Calculated properties

| Compound | Space group | Method | Remark | Result |
|---|---|---|---|---|
| RhAgGeS$_4$ | No. 74 | DFT-r2SCAN | - | m$_h$* (harmonic average over directions) 0.632 mₑ |
| GaScMgS$_4$ | No. 74 | DFT (LDA) | doubtful: the gap is so narrow that the bands may be inverted | m$_h$* (harmonic average over directions) 0.395 mₑ |
| InK$_3$Br$_4$ | No. 139 | DFT (LDA) | - | m$_h$* (harmonic average over directions) 0.410 mₑ; VRH shear modulus G 8.80 GPa; modulus of elasticity (Hill average) 23.30 GPa; elastic stiffness coefficient c$_{11}$ 53.90 GPa; elastic stiffness coefficient c$_{12}$ 5.97 GPa |
| Sc2BiSbO8 | Cmmm | DFT-r2SCAN | - | m$_h$* (harmonic average over directions) 1.713 mₑ; VRH shear modulus G 88.50 GPa; modulus of elasticity (Hill average) 228.0 GPa; Poisson's ratio (Voigt–Reuss–Hill average) 0.288; longitudinal sound velocity v$_l$ (polycrystalline) 6.975 km s⁻¹; isotropic aggregate V$_S$ 3.806 km s⁻¹ |
| HgZnC$_4$N$_4$Se$_3$S | No. 1 | TASK | doubtful | m$_h$* (harmonic average over directions) 3.197 mₑ |
| Sr2Sn3O8 | C2/m | DFT-PBEsol | doubtful | m$_h$* (harmonic average over directions) 4.963 mₑ |
| NbYO$_4$ | No. 14 | DFT-r2SCAN | - | m$_h$* (harmonic average over directions) 3.695 mₑ |
| Zn2Si2P2SbAs | C2 | r2SCAN-L | - | m$_h$* (harmonic average over directions) 0.224 mₑ |